- silicon, As–vacancy pair (As(Si)–V(Si)), charge 0, spin 1/2, about Cs symmetry, nucleus: Si with 4 Si at 2.34 to 2.38 Å, 5.91 Å from the atom with the most spin, mean of 2 alike: HSE06 hybrid DFT (remark: the isotropic part lacks core polarization) isotropic ²⁹Si hyperfine coupling a -17.2 MHz, axial ²⁹Si hyperfine coupling b (A∥ = a + 2b) -3.22 MHz